At the GGA-PBEsol level, a substitutional iridium impurity at the platinum site (next to 6 Pt and 6 Rh) in Rh5Pt7 intermetallic (C2/m) (1 in 21) shows a substitution energy of 0.1 eV.

At the LDA level, As substituting for Se (site 1 of 2) in Tl2Hg3Se4 (C2/c) (1 in 16) (remark: doubtful: it includes the strain energy of another functional's geometry) shows a substitution energy of 1.3 eV.

At the HSE level, a substitutional lithium impurity at the magnesium site (site 1 of 3) in magnesium cadmium zinc sulfide (Mg3CdZn4S8) (P3m1) (1 in 9) shows a substitution energy of 2.7 eV.

At the PET-OMAD-S (machine-learned potential) level, a substitutional magnesium impurity at the bismuth site in Ti6ZnBi intermetallic (Pm-3) (1 in 4) shows a substitution energy of 1.6 eV.

According to HSE, a substitutional aluminum impurity at the mercury site (site 3 of 3) in Hg3Zn5S6Se2 (P3m1) (1 in 9) (remark: doubtful: it includes the strain energy of another functional's geometry) has a substitution energy of -0.9 eV.

At the rVV10 level, Mo substituting for In in β-InSe (P63/mmc) (1 in 16) shows a substitution energy of 2.5 eV.

At the r2SCAN+rVV10 level, a substitutional chromium impurity at the iron site (next to 2 Co, 4 Fe, 2 Ni and 4 Pt) in Fe6Co3Pt4Ni3 intermetallic (Cmmm) (1 in 12) (remark: doubtful: it includes the strain energy of another functional's geometry) shows a substitution energy of 0.7 eV.

According to GGA-PBEsol, a substitutional lead impurity at the gallium site in TiRhPdGa intermetallic (I-4m2) (1 in 8) has a substitution energy of 1.8 eV.

According to r²SCAN, Re substituting for Cd in zinc-blende CdS (F-43m) (1 in 16) has a substitution energy of 4.4 eV.

At the LDA level, Cu substituting for Hg (site 4 of 4) in Hg7STe6 (I-4m2) (1 in 14) shows a substitution energy of 0.4 eV.

At the LDA level, a substitutional selenium impurity at the bromine site in CuAs7PS7Br (P21/c) (1 in 4) shows a substitution energy of 1.9 eV.

According to r2SCAN+SOC, a substitutional tungsten impurity at the tin site in IrSn2 intermetallic (Fm-3m) (1 in 16) (remark: doubtful) has a substitution energy of 0.5 eV.